DFT results

Calculations on Pb2Zn3S2Se3 (R3m) (on the lattice of Hg2Zn3S2Se3) with GGA-PBEsol yield a lowest zone-center optical phonon frequency (negative if imaginary) of -49.80 cm^-1.